Computed values

gaseous (CF3)2CHOH, name: hexafluoroisopropanol / G0W0@ωB97X-D3(BJ)//ωB97X-D3(BJ) (remark: not checked against measurements) / binding energy of occupied level 18 counted down from the HOMO, degenerate levels counted once 26.5 eV / binding energy of occupied level 19 counted down from the HOMO, degenerate levels counted once 33.8 eV / binding energy of occupied level 20 counted down from the HOMO, degenerate levels counted once 38.8 eV